We ran r2SCAN on Zr8Ga4CN3 [P-3m1] and found that its average Bader volume of Zr is 14.1 Å³, its average Bader volume of Ga is 24.0 Å³, its average Bader volume of C is 14.2 Å³ and its average Bader volume of N is 12.6 Å³.
When NiWO4 [P21/c] is calculated with r2SCAN+U, the average Bader volume of Ni is 8.9 Å³, the average Bader volume of W is 8.5 Å³ and the average Bader volume of O is 12.0 Å³.
When Ag2Au3Sb [Cmmm] is calculated with r2SCAN, the average Bader volume of Ag is 16.2 Å³, the average Bader volume of Au is 19.9 Å³ and the average Bader volume of Sb is 20.2 Å³.
When InSiS3 [C2/m] is calculated with r2SCAN+rVV10, the average Bader volume of In is 18.3 Å³, the average Bader volume of Si is 6.2 Å³ and the average Bader volume of S is 28.3 Å³.
When Ta4GeC2P [P-6m2] is calculated with r2SCAN, the average Bader volume of Ta is 12.4 Å³, the average Bader volume of Ge is 19.3 Å³, the average Bader volume of C is 11.6 Å³ and the average Bader volume of P is 18.2 Å³.
We ran r2SCAN on Sc2MgZrC [P4/mmm] and found that its average Bader volume of Sc is 13.8 Å³, its average Bader volume of Mg is 19.0 Å³, its average Bader volume of Zr is 32.0 Å³ and its average Bader volume of C is 18.8 Å³.
We ran r2SCAN+rVV10 on Ba2Sr4As3O2 [I4/mmm] and found that its average Bader volume of Ba is 30.4 Å³, its average Bader volume of Sr is 19.0 Å³, its average Bader volume of As is 45.5 Å³ and its average Bader volume of O is 18.0 Å³.
When ZrTi2Ni [Cmcm] is calculated with r2SCAN, the average Bader volume of Zr is 17.8 Å³, the average Bader volume of Ti is 14.0 Å³ and the average Bader volume of Ni is 21.9 Å³.
We ran r2SCAN on Ca2Pt4SnSb3 [P-4m2] and found that its average Bader volume of Ca is 14.9 Å³, its average Bader volume of Pt is 26.2 Å³, its average Bader volume of Sn is 21.2 Å³ and its average Bader volume of Sb is 23.0 Å³.
When Zr8ZnC4 [I4/m] is calculated with r2SCAN, the average Bader volume of Zr is 16.8 Å³, the average Bader volume of Zn is 28.2 Å³ and the average Bader volume of C is 15.1 Å³.
We ran r2SCAN on Hf3Ni7P4 [C2/m] and found that its average Bader volume of Hf is 12.3 Å³, its average Bader volume of Ni is 11.2 Å³ and its average Bader volume of P is 15.1 Å³.
We ran r2SCAN on Ti3VC2As2 [P3m1] and found that its average Bader volume of Ti is 8.9 Å³, its average Bader volume of V is 8.9 Å³, its average Bader volume of C is 13.1 Å³ and its average Bader volume of As is 20.5 Å³.